First-principles data

r²SCAN+rVV10 with HSE06 band edges gives AgInTe₂(001) [I4̄2d]/CuInS₂(110) [I4̄2d] a valence offset (film less substrate) of 0.555 eV and a conduction offset (film less substrate) of 0.163 eV. r²SCAN+rVV10 with HSE06 band edges gives NiWO₄(010) [P2/c]/Al₂O₃(011̄2) [R3̄c] a valence offset (film less substrate) of -0.183 eV and a conduction offset (film less substrate) of -4.49 eV.